Calculated properties

a Si dangling bond (backed by two O and one Si) near the interface of SiO2 on Si(110), 1.4 Å into the amorphous SiO2 from interface 1, total charge 0, reaction: Si-H + HCl → Si-Cl + H2; HSE06 + transition-state theory with a kT/h prefactor (remark: one path at one site in one model; the products have a lower arrangement; not checked against measurements); decadic logarithm of the ZPVE-corrected rate constant of the reverse reaction in s⁻¹ at 125 °C -7.2; decadic logarithm of the ZPVE-corrected rate constant of the reverse reaction in s⁻¹ at 400 °C 1.3
O vacancy in the vicinity of the a-SiO2/a-La2O3 interface, 1.2 Å into the amorphous SiO2 from interface 1, total charge 0, reaction: Si-Si + a free H atom → Si• + H-Si, or a bridge of H; r2SCAN + transition-state theory with a kT/h prefactor (remark: one path at one site in one model; may include a change elsewhere in the stack; not checked against measurements); decadic logarithm of the ZPVE-corrected rate constant of the reverse reaction in s⁻¹ at 125 °C -0.6; decadic logarithm of the ZPVE-corrected rate constant of the reverse reaction in s⁻¹ at 400 °C 5.1
SiO2/GaN(1-100) interface with a nearby nitrogen vacancy, 1.7 Å into the GaN from interface 1, total charge +1, reaction: the N vacancy + H2 → 2 H on its cations; HISS + transition-state theory with a kT/h prefactor (remark: one path at one site in one model; may include a change elsewhere in the stack; not checked against measurements); decadic logarithm of the ZPVE-corrected rate constant of the reverse reaction in s⁻¹ at 125 °C -10.0; decadic logarithm of the ZPVE-corrected rate constant of the reverse reaction in s⁻¹ at 400 °C -0.4
threefold-coordinated In atom (two P neighbors, one O neighbor, one dangling bond) near the Al2O3/In-terminated InP(001) interface, 0.4 Å into the InP from interface 2, the lower cation-terminated (001) face of InP against Al2O3, total charge 0, reaction: In• + HCl → In-Cl + H; r2SCAN+rVV10 + transition-state theory with a kT/h prefactor (remark: one path at one site in one model; the released atom ends up bonded, not free; may include a change elsewhere in the stack; not checked against measurements); decadic logarithm of the ZPVE-corrected rate constant of the reverse reaction in s⁻¹ at 125 °C -5.8; decadic logarithm of the ZPVE-corrected rate constant of the reverse reaction in s⁻¹ at 400 °C 2.1
an O vacancy near the interface of SiO2 on Ge(001), 0.5 Å into the amorphous SiO2 from interface 1, total charge 0, reaction: Si-Ge + H2 → Si-H + H-Ge; r2SCAN + transition-state theory with a kT/h prefactor (remark: one path at one site in one model; an end point may not be fully relaxed; may include a change elsewhere in the stack; more than one step, with one saddle converged; not checked against measurements); decadic logarithm of the ZPVE-corrected rate constant of the reverse reaction in s⁻¹ at 125 °C -7.2; decadic logarithm of the ZPVE-corrected rate constant of the reverse reaction in s⁻¹ at 400 °C 1.3
a Si dangling bond (backed by three C) near the interface of SiO2 on 4H-SiC(11-20), 0.8 Å into the 4H-SiC from interface 1, total charge 0, reaction: Si-H + H2O → Si-OH + H2; HSE06 + transition-state theory with a kT/h prefactor (remark: one path at one site in one model; more than one step, with one saddle converged; the products have a lower arrangement; not checked against measurements); decadic logarithm of the ZPVE-corrected rate constant of the reverse reaction in s⁻¹ at 125 °C 8.9; decadic logarithm of the ZPVE-corrected rate constant of the reverse reaction in s⁻¹ at 400 °C 10.8
regular Ga-O bond near the interface of Al2SiO5 on GaN(0001), 0.1 Å into the amorphous Al2SiO5 from interface 1, the Ga face, (0001), of GaN against Al2SiO5, total charge 0, reaction: Ga-O + H2 → Ga-H + H-O; r2SCAN + transition-state theory with a kT/h prefactor (remark: one path at one site in one model; the products have a lower arrangement; not checked against measurements); decadic logarithm of the ZPVE-corrected rate constant of the reverse reaction in s⁻¹ at 125 °C 10.5; decadic logarithm of the ZPVE-corrected rate constant of the reverse reaction in s⁻¹ at 400 °C 11.7
O vacancy near the interface of amorphous HfO2 on one-layer WSe2, 6.3 Å into the amorphous HfO2 from interface 1, total charge 0, reaction: among the atoms of the O vacancy + H2, a step that breaks Hf-O, Hf-O, Hf-O and Hf-H and forms Hf-H and Hf-O; HSE06+D3(BJ) + transition-state theory with a kT/h prefactor (remark: one path at one site in one model; a more direct path may be much lower; not checked against measurements); decadic logarithm of the ZPVE-corrected rate constant of the reverse reaction in s⁻¹ at 125 °C 9.2; decadic logarithm of the ZPVE-corrected rate constant of the reverse reaction in s⁻¹ at 400 °C 11.0
a Ge dangling bond (backed by three Ge) near the interface of GeO2 on Ge(001), 1.5 Å into the Ge from interface 2, total charge 0, reaction: Ge-H + HF → Ge-F + H2; RPBE + transition-state theory with a kT/h prefactor (remark: one path at one site in one model; not checked against measurements); decadic logarithm of the ZPVE-corrected rate constant of the reverse reaction in s⁻¹ at 125 °C -6.2; decadic logarithm of the ZPVE-corrected rate constant of the reverse reaction in s⁻¹ at 400 °C 1.8
pristine Zn-O bond near the interface of non-crystalline Al2O3 on ZnO(11-20), 0.1 Å into the ZnO from interface 1, total charge 0, reaction: Zn-O + H2 → Zn-H + H-O; r2SCAN + transition-state theory with a kT/h prefactor (remark: one path at one site in one model; not checked against measurements); decadic logarithm of the ZPVE-corrected rate constant of the reverse reaction in s⁻¹ at 125 °C 8.0; decadic logarithm of the ZPVE-corrected rate constant of the reverse reaction in s⁻¹ at 400 °C 10.2
an O vacancy near the interface of amorphous Al2O3 on amorphous SiO2, 0.5 Å into the amorphous SiO2 from interface 1, total charge +2, reaction: H in the O vacancy + H on a nearby anion → the vacancy + H2; HSE06 + transition-state theory with a kT/h prefactor (remark: one path at one site in one model; an end point may not be fully relaxed; the products have a lower arrangement; not checked against measurements); decadic logarithm of the ZPVE-corrected rate constant of the reverse reaction in s⁻¹ at 125 °C 8.8; decadic logarithm of the ZPVE-corrected rate constant of the reverse reaction in s⁻¹ at 400 °C 10.7
O vacancy in the vicinity of the a-HfO2/a-La2O3 interface, 0.5 Å into the amorphous HfO2 from interface 1, total charge 0, reaction: the O vacancy + H2 → 2 H on its cations; r2SCAN + transition-state theory with a kT/h prefactor (remark: one path at one site in one model; may include a change elsewhere in the stack; a lower spin state wasn't relaxed; not checked against measurements); decadic logarithm of the ZPVE-corrected rate constant of the reverse reaction in s⁻¹ at 125 °C -30.0; decadic logarithm of the ZPVE-corrected rate constant of the reverse reaction in s⁻¹ at 400 °C -12.2
Ge dangling bond backed by two Si and one Ge near the interface of SiO2 on relaxed Si0.25Ge0.75(001), 1.4 Å into the Si0.25Ge0.75 from interface 1, total charge 0, reaction: Ge• + NH3 → Ge-NH2 + H; HISS + transition-state theory with a kT/h prefactor (remark: one path at one site in one model; the bonds that change differ from those named; the released atom ends up bonded, not free; an end point may not be fully relaxed; the products have a lower arrangement; not checked against measurements); decadic logarithm of the ZPVE-corrected rate constant of the reverse reaction in s⁻¹ at 125 °C 0.6; decadic logarithm of the ZPVE-corrected rate constant of the reverse reaction in s⁻¹ at 400 °C 5.8
a Si dangling bond (backed by three O) near the interface of SiO2 on Si0.75Ge0.25(001) strained to Si, 3.6 Å into the amorphous SiO2 from interface 2, total charge 0, reaction: Si• + H2O → Si-OH + H; HSE06 + transition-state theory with a kT/h prefactor (remark: one path at one site in one model; the bonds that change differ from those named; the released atom ends up bonded, not free; not checked against measurements); decadic logarithm of the ZPVE-corrected rate constant of the reverse reaction in s⁻¹ at 125 °C -9.7; decadic logarithm of the ZPVE-corrected rate constant of the reverse reaction in s⁻¹ at 400 °C -0.2
native O atom near the interface of amorphous SiO2 on beta-Ga2O3(-201), 0.4 Å into the amorphous SiO2 from interface 1, total charge +1, reaction: O-H → H on another O, sought towards the channel's middle; HISS + transition-state theory with a kT/h prefactor (remark: one path at one site in one model; not checked against measurements); decadic logarithm of the ZPVE-corrected rate constant of the reverse reaction in s⁻¹ at 125 °C 7.6; decadic logarithm of the ZPVE-corrected rate constant of the reverse reaction in s⁻¹ at 400 °C 10.0
dangling bond of O3≡Si• type near the SiO2/Si0.5Ge0.5(001) interface (Si0.5Ge0.5 strained to Si), 3.6 Å into the amorphous SiO2 from interface 2, total charge 0, reaction: Si-H + H2O → Si-OH + H2; HSE06 + transition-state theory with a kT/h prefactor (remark: one path at one site in one model; an end point may not be fully relaxed; the products have a lower arrangement; not checked against measurements); decadic logarithm of the ZPVE-corrected rate constant of the reverse reaction in s⁻¹ at 125 °C -11.7; decadic logarithm of the ZPVE-corrected rate constant of the reverse reaction in s⁻¹ at 400 °C -1.4